DFT results

Crystal	Space group	System	Method	Result
H2 Ni1 Zr1	#65	-	DFT-PBEsol	V/N 9 A^3/atom
YGe2SbTe5	P3m1	-	rev-vdW-DF2	a 4.276 Å; c 17.22 Å; theoretical density 6.054 g/cm3; mean NN distance 2.979 Å; distance from antimony to the closest atom in its first coordination shell 2.988 Å; d_max from Sb to its first coordination shell 3.268 Å
Sn2Cd2S3Te	-	sheet, on the lattice of Sn2Ge2S3Te	rev-vdW-DF2	density of states within about 0.2 eV of the Fermi energy 0.136 states/eV per atom
Ga2 N5 Sc3	#139	-	DFT-PBEsol	a 3.137 Å; c 21.47 Å; theoretical density 5.411 g/cm3; mean NN distance 2.090 Å; distance from gallium to the closest atom in its first coordination shell 1.990 Å; d_max from Ga to its first coordination shell 2.219 Å